[GLLB-SC] Zn₂PI (No. 160): calculated smallest valence-to-conduction band gap at the same k-point = 1.772 eV
[PBEsol] PbCdS₂ (No. 166), (10-10) slab, 4.6 Å thin film: calculated smallest valence-to-conduction band gap at the same k-point = 1.666 eV
[PBEsol] Ge₄H, 2D sheet, Cl substitution at the outermost H sites (remark: doubtful: the gap is so narrow that the bands may be crossed or inverted): calculated smallest valence-to-conduction band gap at the same k-point = 0.104 eV
[r²SCAN] β-NaS (P63/mmc): calculated smallest valence-to-conduction band gap at the same k-point = 1.653 eV
[HSE06@PBE] rock-salt barium oxide, (001) slab, 14.0 Å thin film: calculated smallest valence-to-conduction band gap at the same k-point = 3.386 eV [observed: bulk BaO (NaCl type, Fm-3m): smallest direct gap 3.98 eV (single crystal, 2 K, direct gap at X point)]
[HSE03] W₃MoS₆Se₂ (No. 8): calculated smallest valence-to-conduction band gap at the same k-point = 1.867 eV
[HSE06] B1 barium telluride, (110) slab, 4.9 Å thin film: calculated smallest valence-to-conduction band gap at the same k-point = 3.146 eV
[PBE] InGaAlAs₃ (No. 44), (010) slab, 4.2 Å thin film: calculated smallest valence-to-conduction band gap at the same k-point = 1.352 eV